DFT results

## Pt3Bi4Te2 (space group P31m), (10-10) surface, 12.2 Å film
HSE06 hybrid DFT results
density of states within about 0.2 eV of the Fermi level: 0.403 states/eV per atom

## SrCa4Mg (space group P4/mmm), (101) surface, 11.6 Å film
MGGAC results
density of states within about 0.2 eV of the Fermi level: 1.021 states/eV per atom

## HfCoGe (space group Pnma), (001) surface, 7.1 Å film
GGA-PBEsol results
density of states within about 0.2 eV of the Fermi level: 0.876 states/eV per atom

## Co-Pd-Ni compound Co2PdNi (space group No. 187), (11-20) facet, slab thickness = 3.8 Å
HISS results
remark: doubtful: the cells may be in different spin or electronic states, so their differences needn't come from the stated change
density of states within about 0.2 eV of the Fermi level: 0.211 states/eV per atom
spin polarisation near the Fermi level: -2.66 %
largest spin moment on one atom: 2.374 μB

## La-Ag-Sn compound La5Ag4Sn (space group No. 123)
GGA-PBEsol results
density of states within about 0.2 eV of the Fermi level: 1.046 states/eV per atom

## Ti-Au-Zn compound TiAu3Zn2 (space group No. 123), (110) facet, slab thickness = 8.6 Å
r²SCAN+D3(BJ)-ATM results
density of states within about 0.2 eV of the Fermi level: 0.471 states/eV per atom
largest spin moment on one atom: 1.234 μB

## Y3PdAg2 (space group P-3m1)
rMS-RPBEl results
density of states within about 0.2 eV of the Fermi level: 0.627 states/eV per atom

## AgCuAl (space group P21/m), (010) surface, 8.8 Å film
r2SCAN meta-GGA results
remark: doubtful
density of states within about 0.2 eV of the Fermi level: 0.322 states/eV per atom